Calculated properties

Within r2SCAN, SrAg2V4O12 (P4/nbm) is found to have an average frequency weighted by the Ag partial VDOS of 82 cm^-1, an average frequency weighted by the Sr partial VDOS of 136 cm^-1, an average frequency weighted by the V partial VDOS of 397 cm^-1 and an average frequency weighted by the O partial VDOS of 421 cm^-1.

Within r2SCAN + spin-orbit coupling, electrons in Sc2SeS2 (Immm) is found to have a S (600 K, doping 1e+18 cm⁻³) of -626 uV/K, a S (600 K, doping 1e+19 cm⁻³) of -430 uV/K, a S (600 K, doping 1e+20 cm⁻³) of -256 uV/K and a S (600 K, doping 1e+21 cm⁻³) of -128 uV/K.